First-principles data

Cl6 Gd1 Na1 Rb2 [#14] | r²SCAN+rVV10 | mean atomic volume 29.2 Å³/atom
phosphoryl nitride (PON) [#5] | r²SCAN+rVV10 | mass per unit volume 2.24 g/cm^3 | energy of cohesion 5.01 eV/atom
palladium(III) chloride (PdCl<sub>3</sub>) [#71] | hybrid DFT (HSE06) | computed energy band gap 0.21 eV
Cu1 F6 K1 Ni1 [#166] | r²SCAN+U | total magnetic moment per atom 0.00 μB per atom